Formula  Symmetry  Case  Theory  Remark  Result
sinoite (Si2N2O)  -  Co substituting for Si (Co_Si), ground-state configuration in each charge state  r2SCAN meta-GGA  the supercell may bias an open shell's anisotropy; not checked against measurements  lowest eigenvalue of the elastic dipole tensor in charge state -1, with the Fermi level at the VBM (positive for lattice expansion) 5.4 eV; elastic dipole tensor, middle principal component, q = -1, E_F at VBM, positive if the defect expands the lattice 10.1 eV; highest elastic dipole principal value for the defect with charge -1, Fermi level at the top of the valence band (expansion positive) 12.2 eV
polar orthorhombic (Pca21) ZrO2 with Gd on 6.25% of the cation sites and compensating vacancies on 1.56% of the O sites  -  (001) film at -3% biaxial strain, one quasi-random Zr30Gd2O63 cell, uniform polarization reversal through the tetragonal structure  r2SCAN+rVV10  this method missed its lab check; real films switch at far lower fields  E_c (intrinsic, max. path slope, forward) 9.9 MV/cm; intrinsic E_c from the steepest slope of the path (backward) 6.9 MV/cm
reaction Ta((CH3)3CN)(N(CH3)2)2(NH3)* → Ta((CH3)3CN)(N(CH3)2)2* + NH3* on N-terminated ε-TaN(10-11)  -  -  optB88-vdW//rev-vdW-DF2  the same calculation in rev-vdW-DF2 missed its lab check  activation energy (E_a) relative to the adsorbed reactant state 0.40 eV
alpha-quartz SiO2  P3221  interstitial Au, net spin 1 μB at charge 0 and 0 μB at charge -1, in a metastable form at charge -1  r2SCAN meta-GGA  one charge is never the lowest (negative U); such barriers missed their lab check, and real ones can be far lower  classical barrier for electron capture at charge state 0 (configuration-coordinate diagram) 0.38 eV; Marcus electron-capture barrier, q = 0 0.43 eV; classical h⁺ capture barrier (CCD curve crossing, q_initial = -1) 2.44 eV; Marcus-theory energy barrier to hole capture, initial charge -1 1.55 eV
Y-doped wurtzite Al0.67Sc0.33N with Y on 16.7% of cation sites  -  (0001) film, biaxial strain ε = -3%, one quasi-random cation arrangement in an Al24Sc16Y8N48 cell  HSE06 on r2SCAN+rVV10 geometries  this method missed its lab check  calculated VBM–CBM gap (counting any defect levels) 4.11 eV
first transition state of Ge-O bond breaking in the aqueous etching of GeO2 by HCl (modeled with the GeCl(OH)2-OGeH3 cluster)  -  3 further explicit waters, etchant at 1 mol/L, its parts already together, associative path; at this point: Ge-Cl forms  B3LYP-D4/C-PCM  -  distance between the central Ge and the leaving O 1.800 Å; imaginary frequency (absolute value) 90 1/cm; length of the partially formed Ge-Cl bond 2.792 Å; entering group–reaction centre–leaving group angle 172 degrees
amorphous form of InGaZnO4  -  In atom (neighbours O at 2.02, 2.08, 2.08 and 2.18 Å; nearest metal Ga at 3.32 Å; 4.49 Å from the defect) at an O vacancy holding one H (charge 0; as H on metal; the missing O was bonded to 1 In, 1 Ga and 1 Zn; nearest metals Ga at 1.6 Å, In at 1.8 Å, Ga at 2.6 Å, Ga at 3.5 Å and Ga at 3.6 Å)  HSE06 on r2SCAN geometries  a learned potential made the glass; the structure isn't a minimum in HSE06; this form is never the stable one in HSE06  s-orbital spin population in the atom's PAW sphere 0.001 electrons; n_p↑ − n_p↓ within the atomic PAW sphere 0.001 electrons; local d spin magnetization in the PAW sphere 0.000 electrons
cyclo[CH(SiH)CHCHCHCH]* ⟶ (Cp)* + SiH* on NiSi(111) with mixed Ni/Si termination  -  -  r2SCAN+rVV10//rev-vdW-DF2  the same calculation in rev-vdW-DF2 missed its lab check  activation energy (E_a) relative to the adsorbed reactant state 0.57 eV
the transition state of the gas-phase silylation RhCp(CO)2 + SiH4 → Rh(SiH3)(CO)2 + CpH  -  singlet path, step 2 of 2  ωB97X-D3(BJ)  -  H–C distance (bond formed in the reaction) 1.79 Å; bond order (Mayer) of the H–C bond formed on going from reactants to products 0.25
free pair of neutral selenium and hafnium atoms  -  ΔE = E_pair − ΣE_atom, lowest electronic state identified  scalar-relativistic Hartree-Fock  not checked against measurements  two-body interaction energy at 0.8 Å separation 497.8 eV; two-body interaction energy at 0.9 Å separation 308.4 eV
free pair of neutral argon and lead atoms  -  ΔE = E_pair − ΣE_atom, lowest electronic state identified  scalar-relativistic MP2  not checked against measurements; lacks spin-orbit coupling, which matters here  two-body interaction energy at 1.6 Å separation 19.69 eV; two-body interaction energy at 1.8 Å separation 9.500 eV; two-body interaction energy at 2 Å separation 4.530 eV; two-body interaction energy at 2.2 Å separation 2.094 eV; two-body interaction energy at 2.4 Å separation 0.905 eV; two-body interaction energy at 2.6 Å separation 0.339 eV
a 2-atom Mn cluster on monolayer h-BN  -  unreacted with the surface  HSE06+D3(BJ)//r2SCAN+rVV10  the same calculation in r2SCAN+rVV10 missed its lab check; the program warned about an electronic state  energy of the heaped or upright form less the flat-lying form 1.22 eV
GaF2···SiH3F product complex formed by gas-phase abstraction from GaF3 by SiH3  -  2S+1 = 2  r2SCAN-D4//ωB97X-D3(BJ)  not checked against measurements  H − H(separated reactants) at 298 K -148.6 kJ/mol
AlN  -  Ge-vacancy pair (Ge_Al–V_Al), ground-state configuration in each charge state  r2SCAN meta-GGA  not checked against measurements  lowest eigenvalue of the elastic dipole tensor in charge state -2, with the Fermi level at the VBM (positive for lattice expansion) -8.0 eV; elastic dipole tensor, middle principal component, q = -2, E_F at VBM, positive if the defect expands the lattice 16.2 eV; highest elastic dipole principal value for the defect with charge -2, Fermi level at the top of the valence band (expansion positive) 16.5 eV
B substituting for Si at the metastable form of the coincidence interface of C54 TiSi2(001) with N-terminated wurtzite AlN(000-1)  -  substituting for Si 3.6 Å from the interface plane, one solute atom per 0.79 nm², matched at 4:9 surface cells, rotated by 0.1°, AlN strained by 2.5% and 1.9%, with a the shortest axis and c the longest  r2SCAN meta-GGA  not checked against measurements; an idealized interface, with no sites tried inside the AlN; the clean interface may be only metastable; the solute relaxes over 1 Å off that site  energy change on moving the solute from a substitutional site in bulk TiSi2 to the segregation site -0.77 eV
the aqueous cleavage of the Si-C bond of Si(CH3)2(OH)-CH3 (a cluster model of a low-k organosilicate) by water  -  3 further explicit waters, in pure water, an alternative to the lowest path found, direct path with no adduct  LC-ωPBE-D3(BJ)/SMD//B3LYP-D4  this method missed its lab check  Δ‡G at 25 °C (greatest increase from the reactants or any preceding local minimum) 206.5 kJ/mol
monoclinic HfO2  P21/c  Ru interstitial (Ru_i), charge +1, spin 1/2, about Ci symmetry, nucleus: Hf with 7 O at 2.07 to 2.26 Å and 1 Ru at 2.52 Å, 2.52 Å from the atom with the most spin, mean of 2 alike  DD-PBE0 on HSE06 geometries  -  net spin within the atom's Voronoi cell -0.005 electrons
H⁻ production by DEA to gas-phase N2H with N2 as the neutral fragment  -  parent molecule: diazenyl radical  PBE0-D3(BJ)//ωB97X-D3(BJ)  not checked against measurements; the neutral has a lower form  thermochemical onset at 0 K -0.68 eV
bare NiAl(110)  -  C atom (bonded to H, N and C; one of 2 alike) of intact adsorbed pyridine, coverage 1.08 per nm²  PBEsol ΔSCF on r2SCAN+rVV10 geometries  not checked against measurements  core-level C 1s binding-energy shift (relative to C bonded to H, N and C in gaseous pyridine, after adding the adsorbate-free surface's work function) -1.29 eV
Ru(0001)-(2×2) with 0.25 ML of O in hcp sites  -  C atom (bonded to 2 C, and to 2 Ru of the surface; one of 2 alike) of intact adsorbed 3-hexyne, coverage = 0.99/nm2  PBEsol ΔSCF on r2SCAN+rVV10 geometries  not checked against measurements  core-level C 1s binding-energy shift (relative to C bonded to 2 C in gaseous hexyne, after adding the adsorbate-free surface's work function) -0.83 eV
Te on S's site in free-standing monolayer 2H-MoS2  -  -  HSE06 hybrid DFT  such sites, shapes and spins missed their lab check  total spin magnetisation (q = 0) 0.0 μ_B; Te–Mo bond length to the nearest neighbor (q = 0) 2.69 Å; net atomic charge of Te from Bader analysis, charge state 0 -0.10 e
β-phase Si3N4 (0001) surface with areal densities of 6.0 NH2/nm² and 6.0 NH/nm²  -  band of the symmetric C-H stretch of CH2 bonded to two C (mixed with the symmetric C-H stretch of CH3 bonded to C; one mode per cell) at the reacting site after the step N-H* + Si(nPr)Cl3 → N-Si(nPr)Cl2* + HCl, 1.5 nm² surface cell  r2SCAN+rVV10  not checked against measurements; the product may have lower forms  absolute IR intensity A per cell (E-field perpendicular to the surface) 0.0 km/mol
amorphous Al2O3 film surface with an areal OH density of 7.2/nm²  -  reaction Mo(CO)6 → Mo(CO)5* + CO at a full inhibitor layer of butylphosphonic acid (bound by BuPO3H2 + OH* → PC4H10O3* + H2O; 5.4 per nm²), less one molecule per cell,, surface cell area 1.11 nm²  optB88-vdW//r2SCAN+rVV10  not checked against measurements; from a constrained structure, not a true saddle; one patch of a glass that a learned potential made; the reference layer relaxed to a lower form; the slab has a lower form  energy of the transition state with respect to the separated reactants 4.41 eV; transition-state energy relative to the adsorbed state 5.24 eV
1L-SnTe in the SnS-type phase  -  with -4% biaxial strain applied, after relaxing an initially polar structure  PBEsol with spin-orbit coupling  not checked against measurements; it has no polar well  E_VBM relative to the top-surface vacuum level, at k = Γ + 0.80(Y − Γ) -3.425 eV; conduction band minimum relative to the vacuum above (at 0.80 of the way from Γ to X) -3.271 eV